First-principles data

Task: estimate the r2SCAN meta-GGA result for monoclinic Pr₃Si₂O₇Cl₃ (P2₁).
Answer: hole effective mass along the b axis 6.6 m₀, effective hole mass along a direction 12° from the a axis 8.8 m₀ and valence-band hole effective mass at an angle of 12° to the reciprocal axis c* 9.0 m₀

Q: What does r2SCAN meta-GGA give for Li2Cu2ZrS4 (C2/m)?
A: The hole effective mass along the b axis is 0.39 m₀, the effective hole mass along a direction 8° from the a axis is 2.0 m₀ and the valence-band hole effective mass at an angle of 8° to the reciprocal axis c* is 12 m₀.

Task: estimate the r2SCAN+rVV10 result for rhombohedral FrRbI₂ (R-3m).
Answer: ab-plane hole mass 2.6 m₀ and hole effective mass along the c axis 2.8 m₀

Task: estimate the r2SCAN+U result for monoclinic Y₅V₂O₁₂ (C2/m).
Answer: hole effective mass along the b axis 3.3 m₀